Computed values

O<sub>4</sub>RuTi (Cmmm, No. 65), (010)-oriented surface, film thickness 6.7 Å / DFT (LDA) (remark: doubtful: it includes the strain energy of another functional's geometry) / surface formation energy 0.9 J m⁻²
IrCuAl2 (Cmme), (110) surface, 8.7 Å film / SevenNet-l3i5 (machine-learned potential) / surface formation energy 1.3 J m⁻²
Al<sub>3</sub>BGaInP<sub>6</sub> (Cm, No. 8) / HSE06@PBE / theoretical E<sub>g</sub> 1.2 eV
bcc W, (110)-oriented surface, film thickness 17.9 Å / DFT-PBEsol / E<sub>vac</sub> − E<sub>F</sub> 4.9 eV; vs expt.: work function = 5.27 eV ((110) face)
ScTaC2 (R-3m), Pb substituting for Ta, 1 in 7 / optB88-vdW / density of electronic states g(E) within roughly 0.4 eV on either side of the Fermi level 0.239 states/eV per atom
Cl<sub>3</sub>I<sub>3</sub>PbTi (P3, No. 143), 2D sheet, layer number N = 1 / PET-OMat-S+D3(BJ) (machine-learned potential) / cleavage energy 0.2 J m⁻²
Sb<sub>2</sub>SrZn<sub>2</sub> (P-3m1, No. 164), (11-20)-oriented surface, film thickness 4.6 Å / DFT-PBE / average nearest-neighbor distance ⟨d<sub>NN</sub>⟩ 2.794 Å / film thickness (nucleus to nucleus) 2.755 Å / minimum interatomic distance 2.665 Å
IrAl3 (R-3m), (11-20) surface, 8.6 Å film / r2SCAN+rVV10 / density of electronic states g(E) within roughly 0.2 eV on either side of the Fermi level 0.434 states/eV per atom
CaPbTi2O6 (Pmm2) / DFT-PBEsol / mean atomic volume 13 Å³/atom
ordered Ta<sub>0.5</sub>Nb<sub>0.5</sub>SSe (Cm, No. 8) / DFT-PBEsol / density of electronic states g(E) within roughly 0.2 eV on either side of the Fermi level 0.678 states/eV per atom
Cd<sub>2</sub>MgS<sub>3</sub> (Pmn2<sub>1</sub>, No. 31), (100)-oriented surface, film thickness 4.1 Å / WC / ionization potential (IP) 6.3 eV
GeO<sub>16</sub>PbSi<sub>4</sub>Sn<sub>2</sub> (Cm, No. 8) / MACE-MPA-0 (machine-learned potential) / mean atomic volume 10 Å³/atom
Ni<sub>3</sub>Pd<sub>2</sub>Pt<sub>3</sub>Si<sub>4</sub> (Pm, No. 6) / DFT-PBE / lattice parameter a 6.293 Å / cell length b 3.598 Å / unit cell dimension c 7.174 Å
Si<sub>8</sub>Ta<sub>3</sub>Ti (C222, No. 21) / DFT-PBEsol / density of electronic states g(E) within roughly 0.4 eV on either side of the Fermi level 0.314 states/eV per atom
beta-N<sub>4</sub>Sn<sub>3</sub> / SevenNet-l3i5 (machine-learned potential) / formation energy 0.3 eV per atom
PtPb (P63/mmc), (10-10) surface, 11.4 Å film / PET-MAD-S 1.6 (machine-learned potential) / surface formation energy 0.7 J m⁻²
CuAu-ordered In<sub>0.5</sub>Al<sub>0.5</sub>As / DFT-PBEsol / lattice parameter a 4.155 Å / unit cell dimension c 5.869 Å
B<sub>2</sub>Nb<sub>3</sub> (P4/mbm, No. 127), (100)-oriented surface, film thickness 12.4 Å / DFT-PBE / surface formation energy 3.1 J m⁻²
BaO<sub>9</sub>Sr<sub>2</sub>Ti<sub>3</sub> (Cmmm, No. 65), neutral O monovacancy (site 2 of 4), 30-atom host supercell, chemical potentials taken from the elemental phases / MACE-MPA-0 (machine-learned potential) / E<sub>form</sub> 5.1 eV
ordered Cd<sub>0.5</sub>Zn<sub>0.5</sub>O (P3m1, No. 156), neutral Cd monovacancy, 36-atom host supercell / DFT-r2SCAN / net μ<sub>spin</sub> per cell 2 μ_B / largest local spin magnetic moment μ<sub>spin</sub> 0.346 μ_B
AlCo<sub>2</sub>Si<sub>2</sub> (P-3m1, No. 164), (0001)-oriented surface, film thickness 9.3 Å / DFT-PBE / E<sub>vac</sub> − E<sub>F</sub> 4.8 eV
BiSbS2I2 (Pmn21) / SevenNet-0 (machine-learned potential) (remark: doubtful: it includes the strain energy of another functional's geometry) / formation energy -0.4 eV per atom
Cd3Zn3S5Te (P3m1), Al substituting for Zn (site 1 of 3), 1 in 9 / DFT (LDA) (remark: doubtful) / substitution energy E<sub>sub</sub> 0.4 eV
Bi2NbVO8 (I-4m2) / PET-OMat-S (machine-learned potential) / Hill shear modulus 33.06 GPa / Young's modulus E in the Hill approximation 90.37 GPa / highest Γ-point phonon frequency of the simulation cell 851.2 cm^-1 / ν<sub>VRH</sub> 0.367 / polycrystalline longitudinal sound velocity 5.056 km/s / v<sub>t</sub> (polycrystal) 2.318 km/s